DFT results

Q: What does PBE+D3(BJ) give for TaPtS2Se2 (P-3m1)?
A: The density of states within about 0.2 eV of the Fermi level is 0.343 states/eV per atom.

Q: What does PBE give for ScTaGe4 (F222) (+1.6% uniaxial strain along [100])?
A: The density of states within about 0.2 eV of the Fermi level is 0.353 states/eV per atom, the energy relative to the unstrained cell is 2.663 meV/atom and the uniaxial stress, positive in tension is 3.057 GPa.

Task: estimate the PBE result for Ag3Cu2NiSn2 (Pm).
Answer: density of states within about 0.2 eV of the Fermi level 0.385 states/eV per atom

Q: What does PBEsol give for Cd2Sb2O5 (P-3m1) (remark: doubtful)?
A: The density of states within about 0.2 eV of the Fermi level is 0.074 states/eV per atom.

Q: What does r²SCAN give for Hf2WN3 (Immm) (at 12 GPa)?
A: The density of states within about 0.2 eV of the Fermi level is 0.295 states/eV per atom.

Q: What does MS2 give for VWCN (Pmm2)?
A: The density of states within about 0.2 eV of the Fermi level is 0.123 states/eV per atom.

Task: estimate the r²SCAN result for Ni6CuAl (P4/mmm).
Answer: density of states within about 0.2 eV of the Fermi level 0.765 states/eV per atom, spin polarisation near the Fermi level -52.51 % and largest spin moment on one atom 0.570 μB

Task: estimate the r²SCAN result for β-AgLi (Pm-3m).
Answer: density of states within about 0.2 eV of the Fermi level 0.272 states/eV per atom and mean Fermi velocity 9.468 10⁵ m/s